DFT results

When Pd8CdAu7Bi2 (space group Cm, No. 8) is calculated with DFT-PBEsol, the mean distance from Au to its 12 nearest neighbours is 2.865 Å and the mean distance from Cd to its 12 nearest neighbours is 2.870 Å.
When the (0001) surface of D019 Ni3In (8.3 Å slab) is calculated with optB88-vdW (remark: doubtful), the magnetic moment is 0.22 μB/atom.